gas-phase dissociative electron attachment e⁻ + Al(allyl)3 → Al(allyl)2 + allyl⁻ by ωB97M-V//ωB97X-D3(BJ) (remark: not checked against measurements) => thermochemical threshold energy at 0 K 2.35 eV
hydroxylated monoclinic ZrO<sub>2</sub> (001) facet with 7.5 μ-OH groups per nm², surface Zr atom (bonded to 6 O, and to O of the adsorbate; 1.1 Å below the adsorbate-free surface's top heavy atom) beside the adsorbed product of the step O-H* + MoO2Cl2 → O-MoO2Cl* + HCl, surface concentration Γ = 0.93 nm⁻² by HSE06 ΔSCF on r²SCAN+rVV10 geometries (remark: its lab check passed, but had no case like this; its calibration, in a metal, may not carry over; the product may have lower forms; less sure for a transition metal in a compound) => core-level Zr 3d5/2 binding energy (from the vacuum level of the adsorbate-free surface, calibrated to one measured line) 186.56 eV
4H-SiC in P6<sub>3</sub>mc, vacancy-O pair (V<sub>Si</sub>–O<sub>i</sub>), 4H crystal, hexagonal (h) silicon lattice site, Q = -1, electron spin 1/2, roughly Cs defect geometry by DD-PBE0 on HSE06 geometries => net spin on all the C atoms 0.88 electrons, net spin on all the O atoms 0.05 electrons, net spin on all the Si atoms 0.07 electrons
α-Al<sub>2</sub>O<sub>3</sub>, vacancy-vacancy pair (V<sub>O</sub>–V<sub>O</sub>), charge -2, atom: Al with 3 O at 1.92 to 2.16 Å and 1 Al at 2.40 Å, 1.3 Å from the defect by HSE06 ΔSCF on r²SCAN geometries (remark: such values missed their lab check, which had only other elements) => core-level Al 2p binding-energy shift (relative to the perfect crystal) -3.19 eV
gas-phase reaction BCl2(iPr-amd) → BCl2 + iPr-amd, iPr-amd: N,N'-diisopropylacetamidinato by ωB97M(2)//PBE0-D3(BJ) (remark: not checked against measurements) => bond dissociation enthalpy at 298 K 532.6 kJ/mol
interstitial H near the interface of GeO2 on Ge(001), 3.7 Å into the amorphous GeO2 from interface 1, bonded to 1 O at charge +1, bonded to 1 O at charge -1, Fermi level at the VBM of Ge, against H2 molecules by DFT-HSE06 (remark: one site in one model; not checked against measurements) => formation energy (charge +1) 0.12 eV
gas-phase DEA reaction AuCl(N<sub>2</sub>) + e⁻ → Au(N<sub>2</sub>)⁻ + Cl by PBE0-D3(BJ)//ωB97X-D3(BJ) (remark: not checked against measurements) => thermochemical threshold energy at 0 K 2.09 eV
the gas-phase dissociative ionization e⁻ + Ru(allyl)(CO)2 → Ru(CO)2 + allyl⁺ + 2 e⁻ by B2GP-PLYP-D3(BJ)//ωB97X-D3(BJ) (remark: not checked against measurements) => thermochemical threshold energy at 0 K 11.07 eV
reaction NiCp(NO)(g) + AlH(CH3)2(g) → NiAl(s) + CpH(g) + HCN(g) + CO(g) + 5/2 H2(g) by rev-vdW-DF2 (remark: this method missed its lab check, putting depositions too far uphill) => electronic reaction energy -0.33 eV, reaction free energy with each gas at 1 bar (200 °C) -2.75 eV, reaction free energy with each gas at 1 bar (300 °C) -3.17 eV, reaction free energy with each gas at 1 bar (400 °C) -3.58 eV
reaction CO* → C* + O* on Al-terminated γ-TiAl(110) by harmonic transition-state theory on r²SCAN+rVV10//rev-vdW-DF2 (remark: the same calculation in rev-vdW-DF2 missed its lab check on barriers; the slab's lower magnetic state isn't used) => log10 of the forward rate constant in s⁻¹ (200 °C) 9.0, log10 of the forward rate constant in s⁻¹ (300 °C) 9.6, log10 of the forward rate constant in s⁻¹ (400 °C) 10.1, log10 of the backward rate constant in s⁻¹ (300 °C, per site at unit coverages) -8.7, log10 of the reaction probability per collision from the gas (300 °C) 0.0
aqueous-phase ligand substitution step [Zn(C<sub>3</sub>H<sub>4</sub>N<sub>2</sub>)(H<sub>2</sub>O)<sub>5</sub>]²⁺ + C<sub>3</sub>H<sub>4</sub>N<sub>2</sub> ⇄ [Zn(C<sub>3</sub>H<sub>4</sub>N<sub>2</sub>)<sub>2</sub>(H<sub>2</sub>O)<sub>4</sub>]²⁺ + H<sub>2</sub>O, ligand, in any protonation state: imidazole by PBE0-D3(BJ)/SMD//B3LYP-D4 with 12 explicit outer waters (remark: the same calculation in ωB97M-V/SMD missed its lab check; the method's mean absolute error on like measurements is 2.2 log units) => log10 of the binding constant at 25 °C 3.4
unfunctionalized a-InGaZnO<sub>4</sub>, reaction AlCl3 → AlCl2* + Cl* (dissociative adsorption), A<sub>cell</sub> = 1.16 nm² by r²SCAN+rVV10 (remark: one patch of a glass that a learned potential made) => Al-O distance at the transition state (a bond that the reaction forms) 1.85 Å, Cl-Zn distance at the transition state (a bond that the reaction forms) 2.21 Å, Al-Cl distance at the transition state (a bond that the reaction breaks) 2.72 Å
YSi in Cmcm, vacancy on the Y sublattice (V<sub>Y</sub>) by PBEsol + dilute-defect thermodynamics (remark: the same calculation in r2SCAN missed its lab check on diffusion in compounds) => effective (Arrhenius) formation energy at 300 °C (stoichiometric crystal) 2.26 eV, effective (Arrhenius) formation energy at 300 °C (0.2 at.% excess Si) 1.00 eV, effective (Arrhenius) formation energy at 300 °C (0.2 at.% excess Y) 4.56 eV
pristine (100) surface of TiN, reaction [C4H7O]* + MoOCl4 → Cl* + [C4H7O]MoOCl3* at a full inhibitor layer of butanal (bound by butanal → C4H7O* + ½ H2; 5.6 per nm²), surface cell area 1.78 nm², p = 10 Pa by transition-state theory on rev-vdW-DF2//r²SCAN+rVV10 (remark: not checked against measurements; each molecule is taken to wait as the bound ion; no saddle was found; the adsorbed precursor is ionized, so this holds only at about one per cell; the products lie above the transition state; with estimated vibrations) => log10 of the forward rate per site in s⁻¹, ignoring the reverse reaction (400 °C) 0.2
regular Si-Si bond with added NH near the interface of nitrided SiO2 on Si(001), 1.2 Å deep in Si, measured from interface 1 by HISS (remark: one site in one model; a lower structure may be missing; not checked against measurements) => passivation reaction energy (negative if exothermic) exchanging atoms with N2 molecules and H2 molecules (Fermi level at mid-gap of Si) -1.75 eV, passivation reaction energy (negative if exothermic) from NH3, releasing H2 (Fermi level at mid-gap of Si) -0.53 eV
cubic In<sub>2</sub>O<sub>3</sub>, Zn-H pair (Zn<sub>In</sub>–H<sub>i</sub>), charge +1, spin 1/2, on the In site with 6 O at a mean 2.19 Å, about C1 symmetry, nucleus: O with 4 In at 2.14 to 2.29 Å, 2.66 Å from the atom with the most spin by PBEsol on HSE06 geometries => isotropic ¹⁷O hyperfine coupling a -7.17 MHz, axial ¹⁷O hyperfine coupling b (A∥ = a + 2b) -22.6 MHz, quadrupole coupling eQVzz/h of ¹⁷O -1.52 MHz, net spin on the atom (in its Voronoi cell) 0.142 electrons
amorphous oxide of Ga and Zn in the atomic ratio 2:1, Ga atom (bonded to 4 O; 3.63 Å from the defect) at an O vacancy holding one H (charge -1; as H on metal; the missing O was bonded to 2 Ga and 1 Zn; nearest metals Ga at 1.4 Å, Zn at 1.5 Å, Ga at 2.1 Å, Zn at 3.1 Å and Ga at 3.3 Å) by LAK on r²SCAN geometries (remark: such values missed their lab check; a learned potential made the glass; metals trap two of the electrons, and in HSE06 such forms are almost never as stable as charge +1; the sign means little, as η is near 1) => quadrupole coupling C_Q of ⁷¹Ga 18.9 MHz
polar orthorhombic (Pca21) Hf0.5Zr0.5O2 with Y on 6.25% of the cation sites and compensating vacancies on 1.56% of the O sites, (001) film at 0% biaxial strain, one quasi-random Hf15Zr15Y2O63 cell, uniform polarization reversal through the tetragonal structure by DFT (LDA) (remark: the same calculation in r2SCAN+rVV10 missed its lab check; real films switch at far lower fields) => intrinsic coercive field from the path's steepest slope (forward) 9.8 MV/cm, intrinsic coercive field from the path's steepest slope (backward) 7.4 MV/cm
B<sub>2</sub>H<sub>6</sub>/a-SiO<sub>2</sub> (dried surface, strained exposed Si, 1.4 free OH nm⁻²), molecular adsorbate, areal density 0.69 nm⁻² by r²SCAN+rVV10 (remark: one small patch, and a learned potential made the glass; the surface is metastable, as it has a lower form) => net Bader charge on the adsorbate 0.01 e, vacuum level shift on adsorption -0.05 eV
gaseous Mg(NH2)(NEtMe), name: amido(ethylmethylamido)magnesium by ωB97X-D3(BJ) => zero-point energy 3.644 eV
Ge–Ge bond oxidation by H<sub>2</sub>O<sub>2</sub> in water (GeH(GeH<sub>3</sub>)(SiH<sub>3</sub>)-GeH<sub>3</sub> cluster model of SiGe), concerted oxidation with 3 additional explicit waters, etchant concentration 1 mol L⁻¹ by ωB97M-V/C-PCM//B3LYP-D4 (remark: this method missed its lab check; B3LYP-D4 and ωB97M-V disagree, so the saddle may be misplaced; probably too high, as this functional overestimates saddles with a long O-O bond; ωB97M-V's barriers for Ge and SiGe are far above those from measured etch rates) => Gibbs energy barrier at 25 °C (largest rise from the reactants or any minimum reached first) 185.8 kJ/mol, log10 of the Eyring rate per bond in s⁻¹ (25 °C, 1 mol/L of etchant) -19.8
isolated neutral B–Cr diatomic system, pair energy minus the sum of the isolated-atom energies, lowest state found by scalar-relativistic LDA (remark: not checked against measurements) => interaction energy (0.1 Å apart) 8760.0 eV, interaction energy (0.125 Å apart) 6141.3 eV, interaction energy (0.15 Å apart) 4517.1 eV, interaction energy (0.2 Å apart) 2642.8 eV, interaction energy (0.25 Å apart) 1645.1 eV, interaction energy (0.3 Å apart) 1076.6 eV
clean tungsten (110) surface, inhibitor layer of methanethiol (bound by MeSH → CH3S* + ½ H2), in-plane cell area 1.48 nm² by RPBE//r²SCAN+rVV10 (remark: r2SCAN+rVV10 missed its lab check on layers' densities and losses; its electronic state is in doubt) => reaction energy per added molecule (from 0 to 0.7 per nm²) -1.70 eV, reaction energy per added molecule (from 0.7 to 1.3 per nm²) -1.65 eV, reaction energy per added molecule (from 1.3 to 2 per nm²) -1.64 eV, reaction energy per added molecule (from 2 to 2.7 per nm²) -1.51 eV, reaction energy per added molecule (from 2.7 to 4 per nm²) -1.41 eV, reaction energy per added molecule (from 4 to 4.7 per nm²) -1.04 eV
CH<sub>3</sub>CH<sub>2</sub>CH<sub>2</sub>CH<sub>2</sub>* → CH<sub>3</sub>CH<sub>2</sub>CH<sub>2</sub>CH* + H* on the Si-terminated NbSi<sub>2</sub>(10-12) surface by rev-vdW-DF2 (remark: not checked against measurements) => reaction energy (each species adsorbed separately) 0.08 eV